BeCdZnSe3 (P3m1), (11-20) surface, 7.9 Å film; PET-OMAD-S+D3(BJ) (machine-learned potential); surface energy 0.54 J/m2
MnFe2Co (P3m1), (11-20) surface, 4.9 Å film; MEAM (force field) (remark: doubtful: the cells may differ in a second way, such as a distortion that only some of them made, so their differences needn't come from the stated change); surface energy 2.09 J/m2
α-elemental chromium, (001) facet, film 5.6 angstroms in thickness; DFT (LDA) (remark: doubtful: it includes the strain energy of another functional's geometry); surface energy 4.25 J/m2; vs measured: Cr (Im-3m): mean surface energy 2.3 J/m² (solid at melting point)
monoclinic tantalum diarsenide (C2/m, No. 12), (110) facet, film 9.5 angstroms in thickness; rSCAN (remark: doubtful: it includes the strain energy of another functional's geometry); surface energy 1.44 J/m2
hexagonal ZnCo (P6/mmm, No. 191), (10-10) facet, film 7.1 angstroms in thickness; DFT-PBE; surface energy 1.29 J/m2
orthorhombic GaNi2As (Pmc2_1, No. 26), (010) facet, film 11.4 angstroms in thickness; DFT-PBEsol; surface energy 1.56 J/m2
monoclinic Cr2Nb2CN (P2_1/m, No. 11), (010) facet, film 7.6 angstroms in thickness; DFT-PBEsol (remark: doubtful); surface energy 3.37 J/m2
HfTiVN3 (P3m1), (11-20) surface, 9.2 Å film; r²SCAN+rVV10 (remark: doubtful: it includes the strain energy of another functional's geometry); surface energy 2.82 J/m2